Simulation summary

[r2SCAN+U] La2ZnCoO6 (R-3, #148): net magnetic moment μ = 0.0 μ_B/atom